We ran r2SCAN on Zr16InC8Te7 in #187 and found that its enthalpy of formation is -1.00 eV atom⁻¹. We ran r2SCAN+U+rVV10 on Mn3O2(TeO3)2 in C2 and found that its enthalpy of formation is -1.61 eV atom⁻¹. When HgAl2S4 in #121 is calculated with r2SCAN+rVV10, the enthalpy of formation is -0.96 eV atom⁻¹. When Sr2MnGe3(PO4)6 in #2 is calculated with r2SCANh, the enthalpy of formation is -2.44 eV atom⁻¹. We ran r2SCANh on Sr2SnGe3(PO4)6 in Cc and found that its enthalpy of formation is -2.41 eV atom⁻¹. When MgNi2As2 in I4/mmm is calculated with r2SCAN+rVV10, the enthalpy of formation is -0.31 eV atom⁻¹. We ran r2SCAN on RbGa4O(OH)3F8 in #1 (spin polarisation off) and found that its enthalpy of formation is -2.32 eV atom⁻¹. We ran HSE06 on TlCa6La5Ga18O6S36 in P1 and found that its enthalpy of formation is -1.51 eV atom⁻¹. When pyrite-type MgSe2 is calculated with r2SCAN+rVV10, the enthalpy of formation is -1.00 eV atom⁻¹. We ran r2SCAN+U on Mn8PdSi15O40 in #2 and found that its enthalpy of formation is -2.67 eV atom⁻¹. When Ca8AlV3O16 in P-1 is calculated with r2SCAN+U, the enthalpy of formation is -3.10 eV atom⁻¹. We ran r2SCAN on Bi4Nb10TcTeO36 in #1 and found that its enthalpy of formation is -2.39 eV atom⁻¹. We ran r2SCAN on Ti8NbSi15O47N in #1 and found that its enthalpy of formation is -3.04 eV atom⁻¹. We ran r2SCAN on Sc5RhPd3Cu in P4/nmm and found that its enthalpy of formation is -0.78 eV atom⁻¹. When InAlSb2 in #122 is calculated with HSE06, the enthalpy of formation is -0.26 eV atom⁻¹. When BiNb2O6 in #146 is calculated with r2SCAN, the enthalpy of formation is -2.35 eV atom⁻¹. We ran r2SCAN+rVV10 on K4Ta5W10N20 in #38 and found that its enthalpy of formation is -0.84 eV atom⁻¹. We ran HSE06 on Sr2ScTaSi2O10 in #2 and found that its enthalpy of formation is -3.20 eV atom⁻¹. When pyroxene NaMnGe2O6 is calculated with HSE06, the enthalpy of formation is -1.82 eV atom⁻¹. We ran r2SCAN on KPt4Ge12 in #204 and found that its enthalpy of formation is -0.24 eV atom⁻¹. When GeTe in #139 is calculated with PBEsol, the enthalpy of formation is -0.04 eV atom⁻¹. As measured, GeTe (R3m) has a formation enthalpy of -7.8 kcal/mol (298 K). We ran r2SCAN on LaIr3 in #166 and found that its enthalpy of formation is -0.58 eV atom⁻¹. We ran r2SCAN+rVV10 on Rb3VSe4 in #62 and found that its enthalpy of formation is -1.27 eV atom⁻¹. We ran r2SCAN+rVV10 on PtCOI2 in #15 and found that its enthalpy of formation is -0.41 eV atom⁻¹.